PtCuAl2 (No. 123) by PBEsol → (ρλ)_avg over directions 9.705 10⁻¹⁶ Ω m², resistivity–mean free path product in the basal plane 10.03 10⁻¹⁶ Ω m², c-axis resistivity–mean free path product 9.115 10⁻¹⁶ Ω m², ν (Hill average) 0.366, longitudinal wave speed cL in a polycrystal 4.960 km/s, shear sound speed (polycrystalline) 2.278 km/s
O3-NaRhO2, +3% (11-20) biaxial strain by PBEsol → Voigt–Reuss–Hill shear modulus 60.50 GPa, E_Hill 152.6 GPa, elastic strain energy 13.52 meV atom⁻¹, average in-plane stress (tensile positive) 6.618 GPa, ν (Hill average) 0.261
rocksalt NbC, at p = 2 GPa by PBEsol → c44 183.3 GPa, ν (Hill average) 0.221, longitudinal wave speed cL in a polycrystal 8.903 km/s, shear sound speed (polycrystalline) 5.326 km/s, Debye temperature from elastic constants 790.5 K [measured: NbC (NaCl type, Fm-3m) at ambient pressure: Debye temperature = 761 K (calorimetric); NbC (cubic, Fm-3m) at ambient pressure: Poisson's ratio = 0.22 (293 K); NbC (rock salt, Fm-3m) at ambient pressure: C44 = 150 GPa (single crystal)]
gamma-TiAl (P4/mmm), at 10 GPa by EAM (force field) → V/N 15.9 Å^3/atom